Simulation summary

[r²SCAN] Cu2ScLuO2Se2 (space group P4mm, no. 99), 5 GPa: calculated bandgap = 1.66 eV
[PBEsol] AlGa2P3 (space group F222, no. 22): calculated bandgap = 0.00 eV
[HSE06] AlCu4Pt2 (space group R3m, no. 160): calculated bandgap = 0.00 eV
[HSE06] Al3Ga3ScN7 (space group Cm, no. 8), -4.5% strain applied along the [010] axis: calculated bandgap = 3.83 eV
[HSE06] NiBa3N2O (space group P4/mmm, no. 123): calculated bandgap = 1.48 eV
[LDA] GaAl4P4As (space group R3m): calculated bandgap = 1.21 eV
[AM05] Pt3Mn (space group P4/mmm, no. 123), (001)-plane biaxial strain: +2.4%: calculated bandgap = 0.00 eV
[HSE06] SrAgAs (space group P-6m2): calculated bandgap = 0.00 eV